First-principles data

| compound | symmetry | system | theory | remark | result |
|---|---|---|---|---|---|
| Cs2HgI4 | P21, #4 | neutral Cs self-interstitial, 28-atom supercell | DD-PBE0 | doubtful | total spin magnetic moment of the cell 1 μ_B |
| ordered GaTe0.25Se0.25S0.5 | Pm, #6 | - | rVV10 | - | min. optical phonon freq. at Γ (imag. as negative) 54.62 1/cm |
| Ba2SnBi2(100) surface | Cmc21, #36 | film thickness 7.0 Å | r2SCAN | - | surface formation energy 0.54 J m-2 |
| GdCuS2 | P21/c | (110) surface, 9.3 Å film | PBEsol | - | magnetization M 1.75 μB per atom |